DFT results

Mo(110) slab with a p(2×1) array of O adatoms in threefold-coordinated hollows (½ monolayer), C atom (in C4H10AlO; bonded to 3 H and C; one of 2 alike) of reacted AlMe2(OiPr) (split into C4H10AlO (on Mo and O) and CH3 (on Mo)), coverage 0.89 per nm² by RPBE ΔSCF on r2SCAN+rVV10 geometries (remark: not checked against measurements; other products may be lower; the hole is probably overscreened in this small cell) => core-level C 1s binding-energy shift (relative to C bonded to 3 H and C in gaseous AlMe2(OiPr), after adding the adsorbate-free surface's work function) -0.11 eV
hydroxylated α-Al$_2$O$_3$(0001) (15.3 bridging OH/nm²), C atom (bonded to 3 H and O; one of 4 alike) of intact adsorbed Hf(OMe)4, coverage 0.73 per nm² by PBEsol ΔSCF on r2SCAN+rVV10 geometries (remark: not checked against measurements) => C 1s XPS chemical shift from C bound to 3 H and one O in gas-phase hafnium(IV) methoxide -2.04 eV
α-cristobalite SiO$_2$(101) with 4.9 Q³ silanols/nm², C atom (in C4H11OSi; bonded to 2 H, O and C) of the adsorbed product of the step O-H* + SiMe3(OEt) → O-SiMe2(OEt)* + CH4, coverage 0.61 per nm² by r2SCAN ΔSCF on r2SCAN+rVV10 geometries (remark: not checked against measurements; the product may have lower forms) => core-level C 1s binding-energy shift (relative to C bonded to 2 H, O and C in gaseous SiMe3(OEt)) 0.63 eV, initial-state part of the C 1s shift (relative to C bonded to 2 H, O and C in gaseous SiMe3(OEt)) 1.22 eV, final-state (screening) part of the C 1s shift (relative to C bonded to 2 H, O and C in gaseous SiMe3(OEt)) -0.59 eV
O-covered Ir(111) (0.25 ML, fcc sites, 2×2), C atom (in C4H10AlO; bonded to 3 H and C; C-C 1.52 Å) of reacted AlMe2(OiPr) (split into C4H10AlO (on Ir and O) and CH3 (on O)), coverage 0.98 per nm² by PBEsol ΔSCF on r2SCAN+rVV10 geometries (remark: not checked against measurements; other products may be lower) => core-level C 1s binding-energy shift (relative to C bonded to 3 H and C in gaseous AlMe2(OiPr), after adding the adsorbate-free surface's work function) -0.41 eV